Task: estimate the rev-vdW-DF2 result for the reaction CoCp2* → Co(cyclo[CCHCHCHCH])(Cp)* + H* on Co/Si-terminated CoSi(100) precovered with 2.6 N(CH3)2 per nm² (1.56 nm² cell) (remark: this method missed its lab check on clean surfaces' barriers).
Answer: activation barrier from the adsorbed reactant 0.33 eV and energy of the transition state less that on the clean surface, both relative to the gas 0.53 eV

Task: estimate the optB88-vdW//rev-vdW-DF2 result for the surface reaction SiH2Cl2(ads) → SiHCl2(ads) + H(ads) on Ni/Si-terminated NiSi(111) initially covered with CO at 8.6 per nm² (1.16 nm² of surface per periodic cell) (remark: the same calculation in rev-vdW-DF2 missed its lab check on clean surfaces' barriers; the surface itself rearranges; the barrier may be too high, as the path starts above the reactants' lowest state).
Answer: activation barrier from the adsorbed reactant 1.53 eV